DFT results

## Zn2HgCdS4 (No. 40)
N12 results
remark: doubtful: it includes the strain energy of another functional's geometry
energy relative to the ordered I-4 structure: 16.39 meV/atom